{"compound": "methylated amorphous SiO2 with 2.8 Si-CH3/nm² and 1.4 OH/nm² (model of SiOCH)", "system": "reaction OH* + PhPO3H2 → C6H6O3P* + H2O (PhPO3H2 = phenylphosphonic acid), in-plane cell area 1.45 nm²", "method": "HSE06-D3(BJ)//r2SCAN+rVV10", "remark": "not checked against measurements; one patch of a glass that a learned potential made; the slab may have a lower form", "reaction energy between isolated reactants and isolated products [eV]": -0.70}
{"compound": "silicon oxycarbide (amorphous, 9 at% C, 0 at% H, model formula Si42C10O64)", "system": "reaction Si-O + H2 → Si-H + H-O of one molecule with one Si-O bond, averaged over 3 representative bonds", "method": "rev-vdW-DF2 on r2SCAN+rVV10 geometries", "remark": "the same calculation in r2SCAN+rVV10 missed its lab check on reaction energies; the glass is a bond-switching model; at some sites the attacked bond doesn't fully break", "E(product) − E(empty glass) − E(free molecule) [eV]": 1.57}
{"compound": "single gas-phase pair of neutral Co and In atoms", "system": "lowest-energy electronic solution found, interaction potential in units of the bare nucleus–nucleus Coulomb energy", "method": "scalar-relativistic r2SCAN", "remark": "not checked against measurements", "screening function at r = 0.7 Å": 0.0224, "screening function at r = 0.8 Å": 0.0156, "screening function at r = 0.9 Å": 0.0111}
{"compound": "monoclinic ordered Sc0.125Al0.875N", "space_group": "Cm, monoclinic", "system": "hydrogen atom occupying a nitrogen lattice site, ordered alloy, 4b site with 3 Al and 1 Sc nearest neighbors at an average distance of 1.91 Å", "method": "hybrid DFT (HSE06)", "highest stable charge q [e]": 2, "lowest stable charge state q [e]": -2}
{"compound": "CCC* → C2* + C* on Si-terminated PtSi(011) (b < a < c setting)", "method": "harmonic transition-state theory on optB88-vdW//rev-vdW-DF2", "remark": "the same calculation in rev-vdW-DF2 missed its lab check on barriers; the barrier may be too low, as DFT didn't follow the whole path", "log10 of the site-normalized backward rate constant in s⁻¹ at unit coverages, 300 °C": 6.4}
{"compound": "zircon-type hafnium(IV) silicate", "system": "silicon–fluorine defect pair (Si_Hf–F_O), defect charge -1, C1 point symmetry", "method": "HSE06 at r2SCAN's lattice", "F–Si bond length at the defect [Å]": 1.610}
{"compound": "orthorhombic titanium disilicide (TiSi2)", "space_group": "Cmcm, orthorhombic", "system": "one O atom captured by the Ti monovacancy, O in 3-fold Si coordination", "method": "DFT (r2SCAN)", "remark": "not checked against measurements", "binding energy Eb between the vacancy and the O interstitial (zero-point vibrations omitted, positive if binding is favourable) [eV]": 1.04, "interstitial O–vacancy binding energy including zero-point energy (positive = attractive) [eV]": 1.05}
{"compound": "F on O's site in amorphous In-Ga oxide (In:Ga = 1:1)", "system": "at an O site originally bonded to Ga at 1.88 Å, Ga at 1.90 Å, In at 2.18 Å, Fermi level at the conduction band minimum, against ½F2 and ½O2", "method": "HISS", "remark": "a learned potential made the glass; not checked against measurements; one site in one model; may include the glass's own relaxation", "charged-state formation energy (q = +1) [eV]": -0.05, "charged-state formation energy (q = -1) [eV]": 0.82}
{"compound": "surface obtained by adsorbing 1.7 HBr per nm² on the bare (111) face of bixbyite-structured In2O3", "system": "1.78 nm² slab cell", "method": "r2SCAN+rVV10", "Ev of the slab's upper half relative to E_vac [eV]": -6.86, "CBM of the slab's upper half vs. vacuum [eV]": -4.98}
{"compound": "In-Zn-O in the amorphous phase (In:Zn at. ratio 2:1)", "system": "O atom (neighbours In at 2.05 Å (which has 4 O), In at 2.16 Å (6 O), In at 2.38 Å (6 O), In at 2.41 Å (6 O); 1.82 Å from the defect) at an O vacancy (charge +2; the missing O was bonded to 3 In; nearest metals In at 2.2 Å, In at 2.4 Å, In at 2.6 Å, In at 3.2 Å and Zn at 3.3 Å)", "method": "r2SCAN ΔSCF", "remark": "not checked against measurements; a learned potential made the glass; without the cell's charged background, about 0.2 eV higher per unit of positive charge", "core-electron binding energy shift ΔCEBE of O 1s from the O mean in the defect-free film [eV]": 0.46}
{"compound": "amorphous InGaZnO4 (a-InGaZnO4)", "system": "O atom (bonded to 2 Ga and 1 Zn; 3.87 Å from the defect) at interstitial H (charge -1; as H on metal; nearest metals Zn at 1.7 Å, Zn at 1.7 Å, Ga at 2.8 Å, Zn at 3.4 Å and Ga at 3.5 Å)", "method": "DFT (r2SCAN)", "remark": "not checked against measurements; a learned potential made the glass; usually not the lowest form at this charge; includes a lasting rearrangement of the glass; without the cell's charged background, about 0.2 eV higher per unit of positive charge; with the core hole its sign may differ", "initial-state contribution to the O 1s binding energy shift from the average over O atoms in the defect-free film [eV]": 0.13, "O 1s binding energy shift without final-state effects, relative to the same atom in the absence of the defect [eV]": 0.09}
{"compound": "Dy-doped wurtzite GaN with Dy on 8.33% of cation sites", "system": "unstressed, disorder represented by a single Ga44Dy4N48 quasirandom cell", "method": "hybrid DFT (HSE06)", "remark": "not checked against measurements", "longitudinal sound velocity v33^D [km s⁻¹]": 7.34}
{"compound": "gaseous ReF6", "system": "name: rhenium hexafluoride", "method": "ωB97X-D3(BJ)", "zero-point energy [eV]": 0.364, "lowest harmonic vibrational wavenumber [cm⁻¹]": 103, "highest normal-mode frequency (harmonic) [cm⁻¹]": 783}
{"compound": "dissociation of adsorbed CH3CCH2 into adsorbed CH2CCH2 and H on Co(0001)", "method": "harmonic transition-state theory on RPBE//rev-vdW-DF2", "remark": "the program warned about an electronic state", "log10 of the site-normalized backward rate constant in s⁻¹ at unit coverages, 300 °C": 8.7}
{"compound": "polar orthorhombic (Pca21) Hf0.5Zr0.5O2 with Y on 12.5% of the cation sites and compensating vacancies on 3.12% of the O sites", "system": "(001) film at +2% biaxial strain, one quasi-random Hf14Zr14Y4O62 cell, single domain, axis 1 the long one and 3 along the polarization as counted from fluorite", "method": "DFT (LDA)", "remark": "not checked against measurements", "out-of-plane d33,f of a substrate-clamped film [pm/V]": -4.01}
{"compound": "gas-phase reaction RuCpH(CO)2 → RuCpH(CO) + CO", "method": "a collision-limit estimate on ωB97M(2)//PBE0-D3(BJ)", "remark": "not checked against measurements", "common logarithm of an upper bound on the high-pressure-limit rate constant in s⁻¹ at 200 °C": -8.8, "common logarithm of an upper bound on the high-pressure-limit rate constant in s⁻¹ at 300 °C": -4.1, "common logarithm of an upper bound on the high-pressure-limit rate constant in s⁻¹ at 400 °C": -0.8}